* low-density amorphous InGaZnO₄ (4.75 g/cm³), Ga atom (bonded to 4 O at 1.81 to 1.86 Å), quenched, defect-free, sample ID 4: LAK on r²SCAN geometries (remark: such values missed their lab check; a learned potential made the glass) gallium-71 quadrupolar coupling C_Q 17.9 MHz